Relaxed structures from a DFT study of cleavage through a sheet of C on Al sites in the (10-10) plane of AlN (P63mc); wurtzite structure, 1.62 C per nm² or 1 per 4 primitive cells of the plane, neutral cell, cut between atomic planes 1.79 Å apart, with Al and N outermost on both sides

They can include metastable forms, forms that only their symmetry keeps from distorting, and reference structures, such as a clean host or a free molecule. Many lattices were held, and may come from another functional. Learned potentials proposed many of the starting structures, and made any amorphous part.

A slab (31 Al, 1 C and 32 N atoms), relaxed in r2SCAN with the first 16 atoms held:
64
Lattice="6.2097 -4.9754 0 6.2097 4.9754 0 0 0 21.5" pbc="T T F"
N 6.209 -4.375 9.835
Al 3.104 -2.476 9.835
Al 6.209 -2.476 9.835
Al 9.314 -2.476 9.835
N 3.104 0.6 9.835
N 6.209 0.6 9.835
N 9.314 0.6 9.835
Al 6.209 2.499 9.835
Al 6.209 -4.964 11.628
N 3.104 -1.887 11.628
N 6.209 -1.887 11.628
N 9.314 -1.887 11.628
Al 3.104 0.011 11.628
Al 6.209 0.011 11.628
Al 9.314 0.011 11.628
N 6.209 3.088 11.628
N 3.104 -2.383 6.319
N 6.209 -2.383 6.319
N 9.314 -2.383 6.319
N 6.209 2.592 6.321
Al 6.209 -4.112 6.568
Al 3.104 0.863 6.569
Al 6.209 0.863 6.571
Al 9.314 0.863 6.569
Al 4.656 -1.792 7.033
Al 7.762 -1.792 7.033
Al 4.656 3.184 7.033
Al 7.762 3.184 7.033
N 1.552 0.1 7.106
N 4.656 0.1 7.107
N 7.762 0.1 7.107
N 10.867 0.1 7.106
N 4.656 -1.897 8.992
N 7.762 -1.897 8.992
Al 1.553 -0.025 9.019
Al 4.657 -0.026 9.021
Al 7.761 -0.026 9.021
Al 10.865 -0.025 9.019
N 4.656 3.081 8.994
N 7.762 3.081 8.994
Al 4.68 -2.503 12.439
Al 7.738 -2.503 12.439
N 4.657 0.588 12.438
N 7.761 0.588 12.438
N 1.556 0.609 12.488
N 10.862 0.609 12.488
Al 4.651 2.465 12.469
Al 7.767 2.465 12.469
Al 4.609 0.575 14.345
Al 7.809 0.575 14.345
N 4.952 -2.328 14.385
N 7.466 -2.328 14.385
N 4.631 2.468 14.41
N 7.787 2.468 14.41
Al 1.491 0.667 14.45
Al 10.927 0.667 14.45
C 6.209 -1.639 14.568
N 6.209 -0.334 14.788
Al 6.209 3.247 14.917
Al 3.172 -1.739 15.106
Al 9.246 -1.739 15.106
N 3.072 0.035 15.083
N 9.346 0.035 15.083
N 6.209 4.964 15.159

A slab (31 Al, 1 C and 32 N atoms, net moment 1 μB), relaxed in r2SCAN with the first 16 atoms held:
64
Lattice="6.2097 -4.9754 0 6.2097 4.9754 0 0 0 21.5" pbc="T T F"
N 6.209 -4.375 9.835
Al 3.104 -2.476 9.835
Al 6.209 -2.476 9.835
Al 9.314 -2.476 9.835
N 3.104 0.6 9.835
N 6.209 0.6 9.835
N 9.314 0.6 9.835
Al 6.209 2.499 9.835
Al 6.209 -4.964 11.628
N 3.104 -1.887 11.628
N 6.209 -1.887 11.628
N 9.314 -1.887 11.628
Al 3.104 0.011 11.628
Al 6.209 0.011 11.628
Al 9.314 0.011 11.628
N 6.209 3.088 11.628
N 3.104 -2.384 6.319
N 6.209 -2.385 6.319
N 9.315 -2.385 6.318
N 6.209 2.59 6.321
Al 6.209 -4.113 6.568
Al 3.105 0.862 6.57
Al 6.209 0.862 6.571
Al 9.314 0.862 6.569
Al 4.657 -1.793 7.033
Al 7.762 -1.793 7.033
Al 4.657 3.182 7.033
Al 7.762 3.183 7.033
N 1.552 0.098 7.105
N 4.657 0.098 7.107
N 7.762 0.098 7.106
N 10.867 0.098 7.104
N 4.656 -1.897 8.993
N 7.762 -1.897 8.991
Al 1.553 -0.024 9.019
Al 4.657 -0.025 9.021
Al 7.761 -0.027 9.02
Al 10.866 -0.026 9.018
N 4.657 3.08 8.993
N 7.762 3.081 8.996
Al 4.686 -2.514 12.424
N 4.657 0.594 12.44
N 7.76 0.583 12.435
Al 7.744 -2.49 12.455
N 1.558 0.615 12.492
N 10.865 0.604 12.479
Al 4.642 2.477 12.482
Al 7.76 2.454 12.456
Al 7.821 0.542 14.337
Al 4.606 0.609 14.348
N 4.922 -2.339 14.386
N 7.426 -2.314 14.375
Al 10.929 0.646 14.434
N 4.639 2.488 14.41
N 7.79 2.453 14.403
Al 1.49 0.703 14.463
C 6.203 -1.637 14.579
N 6.191 -0.337 14.783
Al 3.171 -1.719 14.918
Al 6.214 3.254 14.9
N 3.074 0.022 15.068
N 9.355 0.065 15.091
N 6.217 4.967 15.156
Al 9.297 -1.724 15.364

A periodic cell of the crystal with a sheet of the guest (31 Al, 1 C and 32 N atoms), relaxed in r2SCAN with its height free:
64
Lattice="6.2097 -4.9754 0 6.2097 4.9754 0 0 0 10.7237" pbc="T T T"
N 6.21 -2.067 0.685
Al 6.21 -0.04 0.808
N 3.092 -1.903 0.902
N 9.328 -1.903 0.902
Al 3.114 -0.011 0.886
Al 9.305 -0.011 0.886
N 6.21 3.094 0.89
Al 6.21 -4.973 0.958
Al 4.624 -2.53 1.763
Al 7.795 -2.53 1.763
N 1.569 0.572 1.799
N 4.688 0.55 1.761
N 7.732 0.55 1.761
N 10.851 0.572 1.799
Al 4.669 2.469 1.781
Al 7.75 2.469 1.781
N 4.67 -1.903 3.538
N 7.749 -1.903 3.538
Al 1.559 -0.013 3.59
Al 4.667 -0.004 3.568
Al 7.753 -0.004 3.568
Al 10.861 -0.013 3.59
N 4.66 3.065 3.567
N 7.759 3.065 3.567
N 6.21 -4.384 4.464
Al 3.108 -2.484 4.461
Al 6.21 -2.484 4.465
Al 9.312 -2.484 4.461
N 3.111 0.592 4.46
N 6.21 0.592 4.465
N 9.308 0.592 4.46
Al 6.21 2.487 4.476
N 3.106 -1.875 6.238
N 6.21 -1.871 6.247
N 9.313 -1.875 6.238
Al 6.21 -4.957 6.261
Al 3.112 0.023 6.265
Al 6.21 0.029 6.267
Al 9.308 0.023 6.265
N 6.21 3.101 6.253
N 1.546 0.621 7.148
N 10.874 0.621 7.148
Al 4.663 -2.453 7.169
Al 7.756 -2.453 7.169
N 4.657 0.634 7.155
N 7.763 0.634 7.155
Al 4.655 2.536 7.163
Al 7.764 2.536 7.163
N 4.55 -1.874 8.915
N 7.869 -1.874 8.915
Al 4.659 -0.025 8.932
Al 7.76 -0.025 8.932
Al 1.569 0.113 8.948
Al 10.85 0.113 8.948
N 4.701 3.179 8.956
N 7.719 3.179 8.956
Al 3.071 -2.449 9.821
Al 9.349 -2.449 9.821
N 3.125 0.63 9.846
N 6.21 0.611 9.8
N 9.295 0.63 9.846
Al 6.21 2.503 9.822
N 6.21 -4.109 9.949
C 6.21 -2.67 10.086

A periodic cell of the crystal with a sheet of the guest (31 Al, 1 C and 32 N atoms, net moment 1 μB), relaxed in r2SCAN with its height free:
64
Lattice="6.2097 -4.9754 0 6.2097 4.9754 0 0 0 10.693" pbc="T T T"
N 6.106 -2.006 0.661
Al 6.198 -0.031 0.809
Al 6.174 -4.944 0.911
N 3.067 -1.885 0.917
N 9.317 -1.898 0.868
Al 3.1 0.004 0.884
Al 9.293 -0.007 0.874
N 6.207 3.116 0.874
Al 7.742 -2.504 1.674
Al 4.6 -2.512 1.768
N 1.539 0.593 1.759
N 4.674 0.574 1.751
N 7.723 0.565 1.753
N 10.831 0.586 1.79
Al 4.659 2.485 1.752
Al 7.733 2.483 1.786
N 4.665 -1.895 3.543
N 7.738 -1.903 3.483
Al 4.666 0.002 3.549
Al 7.753 -0.002 3.549
N 4.667 3.071 3.537
Al 1.551 0.001 3.557
Al 10.858 -0.009 3.569
N 7.77 3.077 3.574
N 6.207 -4.383 4.441
Al 6.214 -2.485 4.437
Al 9.312 -2.488 4.403
N 3.109 0.586 4.437
N 6.209 0.594 4.447
N 9.307 0.598 4.444
Al 3.121 -2.479 4.477
Al 6.211 2.489 4.456
N 6.239 -1.878 6.222
N 9.355 -1.888 6.17
Al 0.014 0.009 6.233
Al 3.125 0.016 6.246
Al 6.233 0.02 6.243
Al 9.319 0.011 6.237
N 6.231 3.091 6.235
N 3.169 -1.883 6.291
Al 7.809 -2.452 7.115
N 1.56 0.618 7.102
N 7.778 0.642 7.118
N 10.883 0.603 7.128
Al 4.672 2.51 7.128
Al 4.747 -2.493 7.177
N 4.675 0.585 7.155
Al 7.786 2.534 7.151
N 7.956 -1.855 8.802
Al 7.786 -0.054 8.886
Al 4.721 -0.013 8.945
Al 10.83 0.043 8.914
Al 1.547 0.184 8.919
N 4.737 3.135 8.913
N 7.78 3.207 8.933
N 4.814 -1.992 9.103
Al 3.082 -2.467 9.84
Al 9.353 -2.455 9.756
N 3.152 0.602 9.799
N 6.252 0.624 9.773
N 9.295 0.634 9.805
Al 6.253 2.51 9.786
N 6.098 -4.098 9.861
C 5.735 -2.672 10.067
